Calculated properties

1. vanadium germanide V₅Ge₃ [P6₃/mcm, #193]: DFT-r2SCAN mean V on-site force constant 171 N/m, mean Ge on-site force constant 205 N/m
2. Sn2H3CPO3Cl2 [P-1]: r2SCAN+rVV10 mean Sn on-site force constant 122 N/m, mean H on-site force constant 220 N/m, mean C on-site force constant 779 N/m, mean P on-site force constant 918 N/m, mean O on-site force constant 312 N/m, mean Cl on-site force constant 51 N/m